Computed values

Q: What does PBEsol+U give for TiO$_{2}$ (space group P4$_{2}$/nmc, no. 137) (8 GPa) (remark: doubtful)?
A: The directionally averaged hole effective mass (harmonic mean) is 1.141 m₀.
As measured, TiO2 (anatase, I41/amd) at ambient pressure has a hole mass of 0.8 m_e (298 K).

Task: estimate the GGA-PBE result for SnSrO$_{3}$ (space group Cmmm, no. 65) (constrained to the SrTiO$_{3}$ lattice) (remark: doubtful).
Answer: directionally averaged hole effective mass (harmonic mean) 0.965 m₀

Task: estimate the GGA-PBEsol result for rhombohedral BiFeO3 (space group R3c) (+1.5% biaxial strain in the (0001) plane).
Answer: directionally averaged hole effective mass (harmonic mean) 3.593 m₀, largest atomic spin magnetic moment 3.631 μ_B, strain-induced change in total energy 4.811 meV per atom and ⟨σ$_{∥}$⟩ (tension positive) 4.459 GPa
In experiments on unstrained BiFeO3 (R3c), the ordered moment is 3.8 μB (for Fe, approximate).

Q: What does GGA-PBE give for alpha-AlLi$_{3}$H$_{6}$ (+3% strain applied along the [0001] axis)?
A: The directionally averaged hole effective mass (harmonic mean) is 1.015 m₀.

Q: What does GLLB-SC give for Zr2SiN4 (space group Pm) (remark: doubtful)?
A: The directionally averaged hole effective mass (harmonic mean) is 2.385 m₀.

Q: What does GGA-PBEsol give for CaLiHSiO$_{4}$ (space group P2$_{1}$, no. 4)?
A: The directionally averaged hole effective mass (harmonic mean) is 1.570 m₀.

Task: estimate the r²SCAN result for TiSi3O8 (space group Fmm2) (on the lattice of GeSi3O8).
Answer: directionally averaged hole effective mass (harmonic mean) 1.581 m₀

Q: What does AM05 give for GeSi$_{9}$ (space group R3m, no. 160)?
A: The directionally averaged hole effective mass (harmonic mean) is 0.197 m₀.